Simulation summary

crystal	space group	functional	remark	result
A-site-ordered perovskite calcium copper ruthenate	-	LAK	doubtful: the cell isn't fully relaxed	magnetic moment 0.41 μ_B/atom
HgZnSeTe	P3m1, trigonal	GGA-PBE	-	volume per atom 29.5 Å³ per atom